formula, symmetry, method, remark, formation energy per atom [eV per atom]
rhombohedral ScGaAl₂N₄, R3m, PET-MAD-S 1.6 (machine-learned potential), -, -1.3
tetragonal TaWGe₄, P4/mmm, PBEsol, -, -0.2
hexagonal Hf₃AlB₈, P6/mmm, PBEsol, -, -0.8
Al4NAs3, I-42m, PET-OMAD-S (machine-learned potential), -, -0.6
orthorhombic BaSn, Cmcm, LDA, -, -0.8
TiNbWAl5, P4/mmm, r2SCAN, -, -0.3
orthorhombic Sn₃SiO₈, Immm, PBEsol, -, -2.0
tetragonal HfTaCN, P4/mmm, LDA, -, -1.4
tetragonal PbSe₂, P4₂/mnm, PBE, doubtful: it includes the strain energy of another functional's geometry, 0.1
CsCl-type RhIn, -, PBEsol, -, -0.4
rhombohedral GaBAsSb, R3m, MACE-MPA-0 (machine-learned potential), -, 0.1
TaNbSi2, P-6m2, PET-MAD-S 1.6 (machine-learned potential), -, 0.1